CuPtMnCo2Al5 (space group #6) by TPSS -> average DOS within approximately ±0.2 eV of the Fermi level 0.452 states/eV per atom, spin polarization around the Fermi energy 10.10 %, maximum spin magnetic moment on a single atom 1.346 Bohr magnetons